InGa$_{5}$SbAs$_{5}$ [P3m1]; PET-OMAD-S (machine-learned potential); Hill-averaged shear modulus G$_{H}$: 31.28 GPa; Young's modulus (Voigt–Reuss–Hill average): 79.46 GPa; stiffness matrix element C11: 105.2 GPa; stiffness matrix element C12: 36.49 GPa; stiffness matrix element C13: 29.38 GPa; stiffness matrix element C33: 117.5 GPa
InAl$_{2}$BN$_{4}$ [P3m1]; PET-OMat-S (machine-learned potential); mean atomic volume: 11 A^3/atom
Al2PSb [R3m]; PET-OMat-S (machine-learned potential); bulk modulus B: 59 GPa
VMoN$_{2}$ [P4/mmm], at 6 GPa; PBEsol (remark: doubtful); magnetic moment per atom: 0.1 μB/atom
LaHgAl$_{3}$ [I4mm]; PBE; lowest q = 0 optical phonon frequency ν$_{opt}$ (minus sign if imaginary): 42.74 cm⁻¹
ordered Cd$_{0.25}$Hg$_{0.25}$Zn$_{0.5}$S [P3m1]; PET-OMat-S (machine-learned potential); E$_{f}$: -0.6 eV/atom
Li$_{2}$BaSi$_{4}$ [Ima2]; PBE; hole effective mass (harmonic mean over directions): 0.344 mₑ
orthorhombic ditungsten carbide, +1.6% uniaxial strain along [001]; PET-MAD-S 1.6 (machine-learned potential); strain energy E$_{s}$: 2.394 meV atom⁻¹; σ$_{uniaxial}$ (tensile > 0): 3.942 GPa